sodium barium orthovanadate (NaBaVO4) (space group Cmcm) was studied in HSE06, where its calculated band gap equals 5.4 eV.
Sr2CuO2Br (space group R-3m) was studied in DD-r²SCANH with spin-orbit coupling, where its calculated band gap equals 5.2 eV.
Ba3La2As4 (space group P63/mcm) was studied in r2SCAN, where its calculated band gap equals 0.0 eV.